DFT results

With WC, we obtain for MoCo₃Si₃Ge in P1 (remark: doubtful: it includes the strain energy of another functional's geometry) a ΔEf of -0.4 eV/atom.
With GGA-PBEsol, we obtain for Rb₄ICl₇ in Amm2 a ΔEf of -1.3 eV/atom.